formula & symmetry & theory & bulk elastic modulus [GPa] \\
\hline
CaAgSn & P-6m2 & r²SCAN & 53 \\
GeRh$_4$TiZn$_2$ & P4/mmm & r²SCAN & 214 \\